Within DFT (LDA), the (010) face of monoclinic HfTiNi₂ (P2₁/m) (slab thickness = 5.9 Å) is found to have a work function of 4.3 eV.
Within PET-OMat-S (machine-learned potential), copper-site palladium (site 3 of 3) in tetragonal TiCu₃Zn₄ (P4/mmm) (1 out of 12) is found to have a substitution energy of -0.6 eV.